Computed values

* orthorhombic Ni<sub>2</sub>B in Pnma, (001) slab, 9.3-Å-thick slab: EV93 computed band gap 0.00 eV; vs experiment: bulk Ni2B (I4/mcm): band gap 0 eV (metallic, no gap)
* cubic VMo in Pm-3m, (110) slab, 8.6-Å-thick slab: DFT-r2SCAN work function 4.64 eV
* Fe3Ir8 in C2/m: MACE-MPA-0 (machine-learned potential) volume 13.9 Å³/atom
* triclinic Ag<sub>2</sub>AlGaCl<sub>2</sub>Br<sub>6</sub> in P1: PET-OMat-S (machine-learned potential) transverse speed of sound in a polycrystal 0.922 km/s, elastic Debye temperature 92.47 K
* Zr3S3Se2Te in Cm: r2SCAN+D3(BJ) computed smallest direct gap 0.453 eV
* tetragonal Si<sub>7</sub>C in I-42m, (100) slab, 7.8-Å-thick slab: Tersoff (force field) surface energy 2.25 J/m2
* orthorhombic La<sub>2</sub>NiGaSi<sub>2</sub> in Imm2, (100) slab, 6.2-Å-thick slab: DFT-r2SCAN work function 3.62 eV
* trigonal NaLi<sub>3</sub>C<sub>2</sub>O<sub>6</sub> in P-3m1: DFT-PBEsol volume 10.7 Å³/atom